{"compound": "subsurface interstitial C under the ferromagnetic Ni(111) surface", "system": "C areal density 2.1 nm⁻², energetically preferred site between 2.15 and 4.3 Å deep", "method": "rev-vdW-DF2", "Δz of C from the topmost clean-surface atoms (positive outward) [Å]": -2.96, "distance from the carbon atom to its nearest nickel neighbor [Å]": 1.84, "partial charge on C from Bader analysis [e]": -0.69, "shift in the total slab moment [Bohr magnetons]": -2.8}